DFT results

Sr<sub>2</sub>TmTaO<sub>6</sub> in Imm2, #44, gap: G0W0, wavelength: 193, thickness: 500 / r2SCAN with independent particles and G0W0's gap, at long wavelengths / static refractive index in the independent-particle approximation 1.90 / Δn(ω→0) in the IPA 0.002
monoclinic sodium metathioantimonite, gap: HSE06, wavelength: 589, thickness: 500 / r2SCAN+rVV10 with independent particles and HSE06's gap, at long wavelengths / static refractive index in the independent-particle approximation 2.788 / Δn(ω→0) in the IPA 0.406
CuAl<sub>3</sub>As<sub>2</sub>Se<sub>2</sub> in P-4m2, #115, gap: HSE06, wavelength: 1550, thickness: 500 / r2SCAN with independent particles and HSE06's gap, at long wavelengths / static refractive index in the independent-particle approximation 2.66 / Δn(ω→0) in the IPA 0.039
chalcostibite CuSbS2 in Pnma, gap: HSE06, wavelength: 589, thickness: 500 / r2SCAN+rVV10 with independent particles and HSE06's gap, at long wavelengths / static refractive index in the independent-particle approximation 3.348 / Δn(ω→0) in the IPA 0.137
CuPt-ordered Ga<sub>0.5</sub>Al<sub>0.5</sub>As, gap: HSE06, wavelength: 193, thickness: 500 / r2SCAN with independent particles and HSE06's gap, at long wavelengths / static refractive index in the independent-particle approximation 3.03 / Δn(ω→0) in the IPA 0.010
chalcopyrite zinc silicon diarsenide in I-42d, #122, gap: HSE06, wavelength: 589, thickness: 500 / r2SCAN with independent particles and HSE06's gap, at long wavelengths / static refractive index in the independent-particle approximation 3.206 / Δn(ω→0) in the IPA 0.017; vs observed: refractive index = 3.19 (chalcopyrite, at 10600 nm)
Cu<sub>2</sub>HgGeSeS<sub>3</sub> in Cm, #8, gap: own, wavelength: 589, thickness: 500 / r2SCAN with independent particles and r2SCANh's gap, at long wavelengths / static refractive index in the independent-particle approximation 3.055 / Δn(ω→0) in the IPA 0.115
ZrSnO<sub>4</sub> in Cmmm, #65, gap: own, wavelength: 589, thickness: 500 / r2SCAN with independent particles and PBE0's gap, at long wavelengths / static refractive index in the independent-particle approximation 1.94 / Δn(ω→0) in the IPA 0.110
ordered Cd<sub>0.75</sub>Zn<sub>0.25</sub>Se in P-43m, #215, gap: HSE06, wavelength: 193, thickness: 500 / r2SCAN+rVV10 with independent particles and HSE06's gap, at long wavelengths / static refractive index in the independent-particle approximation 2.49 / Δn(ω→0) in the IPA 0.000
silver(I) orthoborate in R-3c, #167, gap: HSE06, wavelength: 589, thickness: 500 / r2SCAN with independent particles and HSE06's gap, at long wavelengths / static refractive index in the independent-particle approximation 2.14 / Δn(ω→0) in the IPA 0.115
Bi<sub>14</sub>MoO<sub>24</sub> in P1, #1, gap: HSE06, wavelength: 589, thickness: 500 / r2SCAN with independent particles and HSE06's gap, at long wavelengths / static refractive index in the independent-particle approximation 2.255 / Δn(ω→0) in the IPA 0.011
MgGa<sub>2</sub>SnN<sub>4</sub> in I-42m, #121, gap: HSE06, wavelength: 532, thickness: 500 / r2SCAN with independent particles and HSE06's gap, at long wavelengths / static refractive index in the independent-particle approximation 2.28 / Δn(ω→0) in the IPA 0.011
strontium yttrate in Pnma, #62, gap: HSE06, wavelength: 589, thickness: 500 / r2SCAN with independent particles and HSE06's gap, at long wavelengths / static refractive index in the independent-particle approximation 1.905 / Δn(ω→0) in the IPA 0.034
CdSc<sub>2</sub>S<sub>4</sub> thiospinel, gap: HSE06, wavelength: 589, thickness: 500 / r2SCAN with independent particles and HSE06's gap, at long wavelengths / static refractive index in the independent-particle approximation 2.48 / Δn(ω→0) in the IPA 0.000
SrCaYBiO<sub>6</sub> in P-1, #2, gap: own, wavelength: 589, thickness: 500 / r2SCAN with independent particles and r2SCAN's gap, at long wavelengths / static refractive index in the independent-particle approximation 2.07 / Δn(ω→0) in the IPA 0.025
orthorhombic strontium zirconium trioxide in Pnma, #62, gap: HSE06, wavelength: 589, thickness: 500 / r2SCAN with independent particles and HSE06's gap, at long wavelengths / static refractive index in the independent-particle approximation 1.982 / Δn(ω→0) in the IPA 0.010